Na2TlPSe4 [I-42m], on the lattice of Na2TlPS4 by DSH -> calculated band gap 2.95 eV